DFT results

r2SCAN predicts that L12 Pd3Pb (r²SCAN geometry) has a mean Fermi velocity of 4.18 ×10⁵ m/s.
PBEsol gives Ti2InC MAX phase (r²SCAN geometry) a mean Fermi velocity of 4.97 ×10⁵ m/s.
r2SCAN + SOC gives LaAuBi2 (P4/nmm) (r²SCAN geometry) (remark: without dispersion, so weakly bound layers or chains may lie too far apart) a mean Fermi velocity of 6.51 ×10⁵ m/s.
r2SCAN + SOC predicts that Heusler MgNi2In (Fm-3m) (r2SCAN structure) has a mean Fermi velocity of 6.62 ×10⁵ m/s.
r2SCAN + SOC gives CsRh2As2 (I4/mmm) (r²SCAN geometry) a mean Fermi velocity of 5.93 ×10⁵ m/s.
r2SCAN predicts that La3PbC (Pm-3m) (r²SCAN geometry) has a mean Fermi velocity of 4.42 ×10⁵ m/s.
PBEsol gives Lu3SnC (Pm-3m) (r2SCAN structure) a mean Fermi velocity of 4.81 ×10⁵ m/s.
r2SCAN + SOC predicts that In4PbBi3 (I4/mcm) (r²SCAN geometry) (remark: without dispersion, so weakly bound layers or chains may lie too far apart) has a mean Fermi velocity of 4.19 ×10⁵ m/s.
HSE06 predicts that Ba (Cmcm) (structure optimized with r2SCAN, axes chosen so that b > c > a) (remark: the structure isn't fully relaxed; the lattice has imaginary phonons at 295 K in one or more functionals) has a mean Fermi velocity of 3.32 ×10⁵ m/s.
PBEsol predicts that RhZn13 (C2/m) (DFT structure at the r2SCAN level, a axis longest and c shortest) has a mean Fermi velocity of 9.71 ×10⁵ m/s.
r2SCAN gives LuRhGe (Pnma) (r2SCAN structure, axes b < a < c) a mean Fermi velocity of 4.46 ×10⁵ m/s.
r2SCAN + SOC gives Y3Ru (Pnma) (DFT-r2SCAN optimised structure, c0 < a0 < b0) a mean Fermi velocity of 2.42 ×10⁵ m/s.